DFT results

interstitial H near the interface of pseudomorphic Al0.25Ga0.75N on GaN(0001), 2.7 Å into the GaN from interface 1, the Ga face, (0001), of GaN against Al0.25Ga0.75N, bonded to 1 Ga + 1 N at charge +1, bonded to 3 Ga at charge -1 by DFT-HSE06 (remark: one site in one model; a metastable level; this method missed its lab check) → ET,vert(0→-1) − EV(GaN) 3.08 eV, relaxation energy after the vertical transition from charge 0 to -1 1.06 eV, ET,vert(-1→0) − EV(GaN) 1.13 eV, relaxation energy after the vertical transition from charge -1 to 0 0.89 eV, 1D configuration coordinate offset ΔQ, charge states 0/-1 2.2 amu^½ Å
O vacancy near the SiO2/polar-GaN interfaces, interface 2 between GaN (N face, (000-1)) and amorphous SiO2, 4.1 Å into the SiO2, 2 Si nearest neighbours by DFT-HSE06 (remark: one site in one model; a metastable level; this method missed its lab check; includes rebonding) → ET,vert(+2→+1) − EV(GaN) 3.62 eV, relaxation energy after the vertical transition from charge +2 to +1 2.52 eV, 1D configuration coordinate offset ΔQ, charge states +2/+1 8.9 amu^½ Å